Q: What does ωB97X-V give for an intermediate in the gas-phase ligand-exchange reaction MoBr$_{4}$ + BH$_{3}$ → MoHBr$_{3}$ + BH$_{2}$Br (triplet state, old and new bonds both present)?
A: The length of the additional Mo-B bond between the two reactants is 2.24 Å, the bond order (Mayer) of the additional Mo···B bonding interaction between the reactants is 0.48, the length of the additional Mo-H bond between the two reactants is 1.94 Å, the bond order (Mayer) of the additional Mo···H bonding interaction between the reactants is 0.28, the Hirshfeld charge of the first reactant fragment is 0.08 e and the α minus β electron population on the first reactant's atoms is 1.97.

Q: What does PBEsol on HSE06 geometries give for the Zn$_{Ga}$–Zn$_{Ga}$ pair in indium gallium zinc oxide (P2/m, no. 10) (Ga and Zn ordered in rows, charge +1, spin 3/2, about Cs symmetry, nucleus: O with 2 Ga at 1.91 to 2.15 Å and 2 Zn at 1.98 to 2.01 Å, 4.32 Å from the atom with the most spin, mean of 2 alike) (remark: a mean over unlike nuclei or directions)?
A: The ¹⁷O Fermi contact term is -0.93 MHz, the ¹⁷O anisotropic HFCC A$_{aniso}$ (A∥ = A$_{iso}$ + 2A_aniso) is -2.08 MHz and the Voronoi spin population of the atom is 0.041 electrons.

Q: What does r2SCAN+rVV10 give for antipolar orthorhombic (Pbca) Hf0.5Zr0.5O2 with Sn on 6.25% of the cation sites (stress-free, one quasi-random Hf15Zr15Sn2O64 cell) (remark: not checked against measurements)?
A: The calculated VBM–CBM gap (counting any defect levels) is 4.35 eV.

Task: estimate the r2SCAN+rVV10 result for initially bare cubic TaN(100), after replacing 1.3 N per nm² by 3 Cl each (cell area 0.77 nm²) (remark: from a provisional projection; r2SCAN+rVV10's magnetism here may be an artefact; the starting surface has a lower form).
Answer: mean ICOHP for Cl-Ta pairs where the added Cl binds to 1 Ta -5.02 eV and average covalent bond order ICOBI between Cl and Ta for newly added Cl bonded to 1 Ta 0.79

Task: estimate the optB88-vdW//r2SCAN+rVV10 result for the reaction O-H* + MoO2Cl2 → O-MoO2Cl* + HCl at a full inhibitor layer of 1,3-diisopropylimidazol-2-ylidene (bound by IiPr → IiPr*; 0.9 per nm²) on a-Al$_{2}$O$_{3}$ slab with 7.2 surface OH per nm² (supercell area of 1.11 nm²) (remark: not checked against measurements; one patch of a glass that a learned potential made; the slab has a lower form).
Answer: apparent activation energy relative to the separated reactants -1.11 eV, surface reaction barrier starting from the adsorbed state 0.71 eV, energy change of reaction from isolated reactants to adsorbed products -1.84 eV and reaction energy from the separated reactants to the separated products -1.11 eV

Q: What does r2SCAN+rVV10 give for the antipolar Pbca phase of ZrO$_{2}$ with 18.8% Si substitution on the cation sublattice (unstressed, disorder represented by a single Zr$_{26}$Si$_{6}$O$_{64}$ quasirandom cell)?
A: The average Bader charge of Si is 3.30 e, the average Bader charge of Zr is 2.69 e and the average Bader charge of O is -1.40 e.

Q: What does scalar-relativistic r2SCAN give for an isolated neutral Re–Au atom pair (positive sign corresponds to δ+ on Au, lowest electronic state obtained)?
A: The μ(R = 1 Å) is -1.11 D, the μ(R = 1.1 Å) is -1.34 D, the μ(R = 1.2 Å) is -0.15 D, the μ(R = 1.3 Å) is -0.40 D, the μ(R = 1.4 Å) is -0.62 D and the μ(R = 1.5 Å) is -0.12 D.

Task: estimate the PBE0-D3(BJ) result for gaseous Ga(triaz)3 (triaz: 1,3-diisopropyltriazenido).
Answer: minimum Ga-N distance from the central atom to a ligand 2.043 Å, d$_{max}$(Ga-N), center to ligand 2.095 Å, partial charge on the central Ga from IAO population analysis 0.65 e and net Bader charge on the Ga center 1.81 e

Task: estimate the binary-encounter-Bethe (BEB) theory on Hartree-Fock orbitals with an ωB97M-V threshold result for gaseous Ru(Me-amd)2(CO) (name: carbonylbis(N,N'-dimethylacetamidinato)ruthenium) (remark: not checked against measurements; Hartree-Fock's electronic state may differ from DFT's).
Answer: total electron impact ionisation cross-section at 8 eV 0.305 Å², total electron impact ionisation cross-section at 10 eV 1.09 Å², total electron impact ionisation cross-section at 12 eV 2.40 Å², total electron impact ionisation cross-section at 15 eV 5.22 Å², total electron impact ionisation cross-section at 20 eV 12.3 Å² and total electron impact ionisation cross-section at 30 eV 23.6 Å²

Q: What does DFT-HSE06 give for Hf$_{0.5}$Zr$_{0.5}$O$_{2}$:Ti (Pca2₁, Ti on 12.5% of cation sites) (fully relaxed, one Hf$_{14}$Zr$_{14}$Ti$_{4}$O$_{64}$ special quasirandom structure (SQS), single-domain, x_1 along the long axis and x_3 along P, with P referenced to fluorite) (remark: not checked against measurements; uncertain, as one strain is very soft)?
A: The piezoelectric modulus d$_{31}$ is -37.3 pm/V, the piezoelectric modulus d$_{32}$ is -3.9 pm/V, the piezoelectric modulus d$_{15}$ is -17.9 pm/V and the piezoelectric modulus d$_{24}$ is 3.3 pm/V.

Q: What does r2SCAN+rVV10 give for the band of the O-H stretch of weakly hydrogen-bonded OH bonded to Si (the higher in wavenumber of 2 such; one mode per cell) at the reacting site before the step Hf-O-H* + ZrCl4 → Hf-O-ZrCl3* + HCl (earlier: HfCl4 binds at O-H and loses Cl as HCl, then H2O replaces the grafted group's Cl with OH, releasing HCl (three times)) on α-cristobalite SiO2(101) with 4.9 single silanols per nm² (1.6 nm² cell) (remark: not checked against measurements)?
A: The integrated IR absorption intensity per cell, polarised along the surface normal is 15 km/mol.

Q: What does RPBE + transition-state theory with a kT/h prefactor give for a near-interface Si dangling-bond defect backed by one N and two C at nitrided SiO$_{2}$ on 4H-SiC(11$\bar{2}$0) (0.6 Å into the 4H-SiC from interface 1, total charge 0, reaction: Si• + HF → Si-F + H) (remark: one path at one site in one model; not checked against measurements)?
A: The log10(k$_{f}$/s⁻¹) with zero-point energy correction at 125 °C is 6.7 and the log10(k$_{f}$/s⁻¹) with zero-point energy correction at 400 °C is 9.5.

Task: estimate the HSE06-D3(BJ)//r2SCAN+rVV10 result for the reaction SiH2* → Si* + H2(g) (elimination from an adsorbed fragment; the group's H leaves with one of its own H atoms) bridging neighbouring atoms of two dimers in one row (Si and Si) on H-terminated Si(001)-(2×1) except at the reaction site (surface supercell of 2.36 nm²) (remark: not checked against measurements).
Answer: energy of reaction to the separated products 1.34 eV, reaction energy ΔE before by-product desorption, products adsorbed 1.30 eV and desorption energy of the gaseous product 0.04 eV

Task: estimate the scalar-relativistic ωB97M-V result for an isolated neutral Co–Zr atom pair (lowest-lying state found, central collision (b = 0), energy in the centre-of-mass frame) (remark: not checked against measurements).
Answer: closest-approach distance at 1 eV 1.627 Å, closest-approach distance at 3 eV 1.536 Å, closest-approach distance at 10 eV 1.389 Å, closest-approach distance at 30 eV 1.215 Å, closest-approach distance at 100 eV 0.995 Å and closest-approach distance at 300 eV 0.795 Å

Q: What does LAK + Landauer transport give for W at the Σ11 (113)[1-10] symmetric tilt grain boundary in fcc Rh (substituting for Rh, 2.78 solute atoms per nm²) (remark: the same calculation in r2SCAN missed its lab check on pure metals' clean boundaries; the solute hardly binds there; the solute's site lies off the boundary plane; may not be converged)?
A: The ΔRA relative to the clean boundary is 0.121 fΩ m², the RA product is 0.307 fΩ m², the electron reflection coefficient R (mean) is 42.3 % and the G/A (Landauer) is 1.376 ×10¹⁵ S/m².

Task: estimate the r2SCAN ΔSCF on r2SCAN+rVV10 geometries result for a Cl atom (in Cl2Ga; bonded to Ga) of reacted GaCl3 (split into Cl2Ga (on Ir) and Cl (on Ir)) on clean Ir(111) surface (surface concentration Γ = 0.98 nm⁻²) (remark: its lab check passed, but had no case like this; other products may be lower).
Answer: chlorine 2p3/2 electron binding energy below the Fermi level after calibration against a single experimental peak 198.02 eV